DFT results

cubic Sc$_{2}$TcCu (Fm$\bar{3}$m) by r²SCAN -> formation energy -0.2 eV atom⁻¹
tetragonal PbInBSe$_{4}$ (I$\bar{4}$) by r²SCAN+rVV10 -> formation energy -0.5 eV atom⁻¹
tetragonal NaAu$_{4}$Zn$_{4}$ (P4/mbm) by r²SCAN -> formation energy -0.3 eV atom⁻¹
hexagonal K$_{3}$Nb$_{3}$O$_{6}$(BO$_{3}$)$_{2}$ (P$\bar{6}$2m) by r²SCAN+rVV10 -> formation energy -2.8 eV atom⁻¹
hexagonal YPd$_{2}$Al$_{3}$ (P6/mmm) by r²SCAN -> formation energy -0.9 eV atom⁻¹
sulvanite-type Cu3NbS4 (P-43m) by HSE -> formation energy -0.7 eV atom⁻¹
trigonal Li$_{2}$ZnW$_{2}$N$_{4}$ (P3m1) by r²SCAN -> formation energy -0.6 eV atom⁻¹
cubic ScMnRh$_{2}$ (Fm$\bar{3}$m) by r²SCAN -> formation energy -0.8 eV atom⁻¹
tetragonal Os$_{2}$Ag$_{3}$Al$_{3}$ (P4/mmm) by r²SCAN -> formation energy -0.3 eV atom⁻¹
tetragonal ordered Hf$_{0.5}$Zr$_{0.5}$O$_{2}$ (P$\bar{4}$m2) by GGA-PBEsol -> formation energy -3.5 eV atom⁻¹
orthorhombic GeIBr (Pmmn) by rev-vdW-DF2 -> formation energy -0.4 eV atom⁻¹
hexagonal NaCd$_{2}$ (P6/mmm) by r²SCAN -> formation energy -0.1 eV atom⁻¹; vs expt.: NaCd2 (Fd-3m): formation enthalpy -8.5 kcal/mol (298 K)
tetragonal SrRhSi$_{3}$ (I4mm) by r²SCAN -> formation energy -0.6 eV atom⁻¹
cubic Li$_{2}$TlIn (F$\bar{4}$3m) by r²SCAN -> formation energy -0.3 eV atom⁻¹
rhombohedral BiAlTe (R$\bar{3}$m) by r²SCAN+D4 -> formation energy -0.3 eV atom⁻¹
rhombohedral BiInSe$_{2}$ (R$\bar{3}$m) by r²SCAN -> formation energy -0.4 eV atom⁻¹
CsNb2ReSe6 (P-6) by r²SCAN+rVV10 -> formation energy -1.0 eV atom⁻¹
NH4I (P4/nmm) by rev-vdW-DF2 -> formation energy -0.4 eV atom⁻¹; vs expt.: NH4I (Fm-3m): formation enthalpy -201 kJ/mol (298 K)
Hg5Sn2F12 (P-1) by r²SCAN+rVV10 -> formation energy -2.0 eV atom⁻¹
hexagonal BaBeSi (P6$_{3}$/mmc) by r²SCAN -> formation energy -0.2 eV atom⁻¹
hexagonal AlB$_{4}$O$_{6}$N (P6$_{3}$mc) by r²SCAN -> formation energy -2.6 eV atom⁻¹
orthorhombic PbMgSe$_{2}$ (Pmn2$_{1}$) by rev-vdW-DF2 -> formation energy -0.9 eV atom⁻¹
Tl2ReNCl4 (P4mm) by rev-vdW-DF2 -> formation energy -0.8 eV atom⁻¹
KNiGa8 (Fm-3m) by r²SCAN -> formation energy -0.1 eV atom⁻¹
tetragonal BaBiO$_{2}$I (I4mm) by r²SCAN+rVV10 -> formation energy -2.0 eV atom⁻¹
orthorhombic SbSeCl (Pnma) by optB86b-vdW -> formation energy -0.6 eV atom⁻¹
orthorhombic MoPtGe (Pnma) by r²SCAN -> formation energy -0.2 eV atom⁻¹
rhombohedral ScInTe$_{2}$ (R$\bar{3}$m) by r²SCAN -> formation energy -1.0 eV atom⁻¹
monoclinic lithium triniobate (P2$_{1}$/c) by HSE -> formation energy -2.7 eV atom⁻¹
orthorhombic TiNb$_{2}$Ge$_{2}$ (Cmmm) by r²SCAN -> formation energy -0.6 eV atom⁻¹
monoclinic ordered Hf$_{0.5}$Ti$_{0.5}$Cl$_{2}$ (Cm) by r²SCAN+D4 -> formation energy -1.9 eV atom⁻¹
trigonal BaMg$_{2}$PbH$_{2}$ (P$\bar{3}$m1) by r²SCAN -> formation energy -0.4 eV atom⁻¹